Within optB88-vdW//r2SCAN+rVV10, the reaction O-H* + Ru(acac)2(CO)2 → O-Ru(acac)(CO)2* + Hacac (Ru(acac)2(CO)2 = bis(acetylacetonato)dicarbonylruthenium) at a full inhibitor layer of (dimethylamino)trimethylsilane (bound by SiMe3(NMe2) + H* → SiC3H9* + C2H7N; 0.7 per nm²) on methylated amorphous SiO2 (a model of SiOCH), with 2.8 Si-CH3 and 1.4 OH per nm² (1.45 nm² cell) (remark: not checked against measurements; one patch of a glass that a learned potential made; the slab may have a lower form) is found to have an E(adsorbed products) − E(separated reactants) of -0.03 eV and a ΔEr for non-interacting reactants going to non-interacting products of 1.44 eV.
Within r2SCAN+rVV10, SbI3 adsorbed on bare Cu(111) (coverage 1.14 per nm², reacted: split into Sb (on Cu) and 3 × I (on Cu), 3 I-Sb bonds opened) is found to have a shortest adsorbate–surface I–Cu distance of 2.66 Å and a shortest adsorbate–surface Sb–Cu distance of 2.50 Å.
the aqueous conversion of [SbF2(OH)(H2O)2] (distorted square pyramidal, singlet) to [SbF2(OH)(H2O)] (seesaw, singlet) (any H2O consumed or released counted as liquid water) was studied in LC-ωPBE-D3(BJ)/SMD//B3LYP-D4 with no outer waters (remark: not checked against measurements), where its standard Gibbs free energy change at 25 °C equals -12.9 kJ mol⁻¹.
Within r²SCAN, an O atom (bonded to 2 In and 2 Zn; 3.16 Å from the defect) at interstitial H (charge -1; as a hydroxyl; nearest metals Zn at 2.5 Å, In at 2.6 Å, In at 2.7 Å, Zn at 2.8 Å and In at 2.8 Å) in amorphous In-Zn oxide (In:Zn = 1:1) (remark: such values missed their lab check; a learned potential made the glass; it may ionize in a larger cell; metals trap two of the electrons, and in HSE06 such forms are almost never as stable as charge +1; includes a lasting rearrangement of the glass) is found to have a ¹⁷O C_Q of 2.34 MHz and an electric field gradient asymmetry parameter of 0.81.